Computed values

Cd5TeS4 (space group I-4, tetragonal), (120)-oriented surface by r2SCAN+rVV10 → VBM depth below vacuum 6.0 eV
Mg3In2Se6 (space group P-3m1, trigonal), (0001)-oriented surface by r2SCAN meta-GGA → VBM depth below vacuum 5.5 eV
ScP3O9 (space group Cc, monoclinic), (010)-oriented surface by r2SCAN meta-GGA → VBM depth below vacuum 7.1 eV
Ga2Si2O7 (space group C2/c, monoclinic), (100)-oriented surface by r2SCAN meta-GGA → VBM depth below vacuum 8.6 eV